We ran B3LYP-D4/C-PCM on the second saddle point on the aqueous H2O2 oxidation pathway of the In-P bond of In(OH)2(H2O)-PH2, a cluster model of InP (4 further explicit waters, etchant at 1 mol/L, multistep oxidation; at this point: 2 H transfers) and found that its In-P distance (bond to the leaving group) is 2.664 Å and its magnitude of the imaginary frequency is 767 cm-1.